transition-state theory on ωB97M-V//r2SCAN+rVV10 with a CCSD(T) cluster correction gives the etch step (*Si)SiH3 + HCl(g) → *SiH + SiH3Cl(g) (HCl breaking the last Si-Si back bond) on Si(111) with one H bonded to every outermost Si atom (1.15 nm² cell) (remark: r2SCAN+rVV10 missed its lab check on barriers) a log10 of the rate in s⁻¹ at which a free site reacts over the barrier with the gas at 1 Torr, 25 °C of -22.9, a log10 of the rate in s⁻¹ at which a free site reacts over the barrier with the gas at 1 Torr, 250 °C of -12.1, a log10 of the rate in s⁻¹ at which a free site reacts over the barrier with the gas at 1 Torr, 600 °C of -6.2 and a log10(k/s⁻¹) from the adsorbed state at 25 °C of -16.0.
transition-state theory on r2SCAN+rVV10 predicts that the etch step (*O)2SiF2 + HF(g) → (*O)SiF3 + *OH (HF breaking the Si-O back bond, with a neighbouring group of the surface as the proton's relay; once the site has reacted with 1 HF) on amorphous SiO2 with 4.1 OH per nm² (at a site where one Si atom starts bonded to F at 1.57, F at 1.57, O at 1.61, O at 1.61 Å, 1.45 nm² cell) (remark: this method missed its lab check on barriers; a higher saddle may lie on the way; one patch of a glass that a learned potential made; one site of one small amorphous model; the surface is metastable, as it has a lower form) has a log10 of the rate in s⁻¹ at which a free site reacts over the barrier with the gas at 1 Torr, 250 °C of -8.2, a log10 of the rate in s⁻¹ at which a free site reacts over the barrier with the gas at 1 Torr, 600 °C of -4.3, a log10(k/s⁻¹) from the adsorbed state at 25 °C of -18.6, a log10(k/s⁻¹) from the adsorbed state at 250 °C of -5.8 and a log10(k/s⁻¹) from the adsorbed state at 600 °C of 1.0.